low-density a-InGaZnO$_4$ (ρ = 5.53 g/cm³), Zn atom (bonded to 4 O at 1.89 to 2.03 Å), defect-free quenched configuration #3; LAK on r2SCAN geometries (remark: such values missed their lab check; a learned potential made the glass); electric quadrupole interaction constant C_Q(⁶⁷Zn) -20.0 MHz